First-principles data

GaP, gallium vacancy adjacent to a tellurium substitutional on phosphorus, charge -1, spin 1/2, about Cs symmetry, nucleus: P with 3 Ga at 2.35 Å, with the most spin / DFT-HSE06 (remark: the isotropic part lacks core polarization) / isotropic ³¹P hyperfine coupling a: 397 MHz / axial ³¹P hyperfine coupling b (A∥ = a + 2b): 218 MHz